Calculated properties

Compound, Space group, Case, Functional, Result
ZnSiN2, P21/c, -1.5% biaxial strain in the (001) plane, DFT-PBE, longest Zn–X distance (X = first-shell neighbor) 2.103 Å; (001) out-of-plane strain 0.971 %
MgCd3Zn2O6, "Cm, no. 8", +0.8% biaxial strain parallel to (001), DFT-PBE, longest Zn–X distance (X = first-shell neighbor) 2.045 Å; (001) out-of-plane strain -1.102 %
Zn3O2S, "Imm2, no. 44", at a pressure of 12 GPa, DFT-PBE, longest Zn–X distance (X = first-shell neighbor) 1.972 Å; ΔV/V -9.046 %
ordered Hg0.5Zn0.5O, "Cmmm, no. 65", +2.4% uniaxial deformation along [100], DFT-PBE, longest Zn–X distance (X = first-shell neighbor) 2.020 Å; mean lateral strain ε_lat -0.707 %